Computed values

We ran rSCAN on ordered W0.5Mo0.5 (#65) (remark: doubtful: it includes the strain energy of another functional's geometry) and found that its relative energy E_rel (reference: Ama2 structure) is -97.24 meV/atom.